Simulation summary

Formula & Case & Functional & Remark & log10(r_net / s⁻¹) per site at 150 °C, competing reactions neglected & log10(r_net / s⁻¹) per site at 250 °C, competing reactions neglected & log10(r_net / s⁻¹) per site at 350 °C, competing reactions neglected & log10(r_net / s⁻¹) per site at 450 °C, competing reactions neglected \\
\hline
H-passivated Si(100)-2×1 with each dimer atom bonded to one H & reaction PH2(tBu) → PH(tBu)* + H* (opening one of the surface's Si-Si bonds; PH2(tBu) = (tert-butyl)phosphine), at a gas pressure of 10 Pa, in a 1.18 nm² simulation cell & transition-state theory on HSE06-D3(BJ)//r2SCAN+rVV10 & r2SCAN+rVV10 missed its lab check on sticking probabilities; the product can fall back, so it assumes a further step that takes 1 s & -8.0 & -7.6 & -8.4 & -9.0 \\